Computed values

[r2SCAN] SrMg2CrN4 in Pmn2_1, absolute temperature 300 K: cubic-to-harmonic force ratio in percent at classical thermal displacements = 15, percentage contribution of four-phonon processes to the scattering of heat-carrying phonons = 4, tunnelling contribution as a percentage of thermal conductivity = 4
[r2SCAN] YScO2S in P4mm, absolute temperature 300 K: cubic-to-harmonic force ratio in percent at classical thermal displacements = 14, percentage contribution of four-phonon processes to the scattering of heat-carrying phonons = 8, tunnelling contribution as a percentage of thermal conductivity = 1
[r2SCAN] LuZnPO in R-3m, absolute temperature 300 K: cubic-to-harmonic force ratio in percent at classical thermal displacements = 18, percentage contribution of four-phonon processes to the scattering of heat-carrying phonons = 7, tunnelling contribution as a percentage of thermal conductivity = 3
[r2SCAN] K2HfF6 in C2/c, absolute temperature 300 K: cubic-to-harmonic force ratio in percent at classical thermal displacements = 18, percentage contribution of four-phonon processes to the scattering of heat-carrying phonons = 19, tunnelling contribution as a percentage of thermal conductivity = 33
[r2SCAN] margarosanite (Ca2PbSi3O9), absolute temperature 600 K: cubic-to-harmonic force ratio in percent at classical thermal displacements = 20, percentage contribution of four-phonon processes to the scattering of heat-carrying phonons = 16, tunnelling contribution as a percentage of thermal conductivity = 46
[r2SCAN] AgPdF6 in P-1, absolute temperature 300 K: cubic-to-harmonic force ratio in percent at classical thermal displacements = 18, percentage contribution of four-phonon processes to the scattering of heat-carrying phonons = 15, tunnelling contribution as a percentage of thermal conductivity = 15
[r²SCAN+rVV10] GeSbP in Pm, at 600 K: cubic-to-harmonic force ratio in percent at classical thermal displacements = 24, percentage contribution of four-phonon processes to the scattering of heat-carrying phonons = 19, tunnelling contribution as a percentage of thermal conductivity = 1
[r²SCAN+rVV10] Si2Te3 in P-31m, absolute temperature 600 K: cubic-to-harmonic force ratio in percent at classical thermal displacements = 27, percentage contribution of four-phonon processes to the scattering of heat-carrying phonons = 9, tunnelling contribution as a percentage of thermal conductivity = 12
[r2SCAN] Sr4RuO6 in R-3c, absolute temperature 300 K: cubic-to-harmonic force ratio in percent at classical thermal displacements = 15, percentage contribution of four-phonon processes to the scattering of heat-carrying phonons = 5, tunnelling contribution as a percentage of thermal conductivity = 11
[r2SCAN] GdPS4 in I4_1/acd, absolute temperature 300 K: cubic-to-harmonic force ratio in percent at classical thermal displacements = 17, percentage contribution of four-phonon processes to the scattering of heat-carrying phonons = 7, tunnelling contribution as a percentage of thermal conductivity = 14
[r2SCAN] Na5PaS5 in C2/m, absolute temperature 300 K: cubic-to-harmonic force ratio in percent at classical thermal displacements = 21, percentage contribution of four-phonon processes to the scattering of heat-carrying phonons = 11, tunnelling contribution as a percentage of thermal conductivity = 8
[r2SCAN] K2MgH4 in I4/mmm, absolute temperature 300 K: cubic-to-harmonic force ratio in percent at classical thermal displacements = 21, percentage contribution of four-phonon processes to the scattering of heat-carrying phonons = 7, tunnelling contribution as a percentage of thermal conductivity = 2
[r2SCAN] Sm2MoO6 in C2/c, at 300 K: cubic-to-harmonic force ratio in percent at classical thermal displacements = 14, percentage contribution of four-phonon processes to the scattering of heat-carrying phonons = 5, tunnelling contribution as a percentage of thermal conductivity = 19
[r2SCAN] BeS in R3m, at 300 K: cubic-to-harmonic force ratio in percent at classical thermal displacements = 15, percentage contribution of four-phonon processes to the scattering of heat-carrying phonons = 5, tunnelling contribution as a percentage of thermal conductivity = 2
[r2SCAN] MgZn2F6 in P-31m, absolute temperature 600 K: cubic-to-harmonic force ratio in percent at classical thermal displacements = 29, percentage contribution of four-phonon processes to the scattering of heat-carrying phonons = 13, tunnelling contribution as a percentage of thermal conductivity = 21
[r2SCAN] CaSi2B2O8 in P-1, absolute temperature 600 K: cubic-to-harmonic force ratio in percent at classical thermal displacements = 14, percentage contribution of four-phonon processes to the scattering of heat-carrying phonons = 15, tunnelling contribution as a percentage of thermal conductivity = 50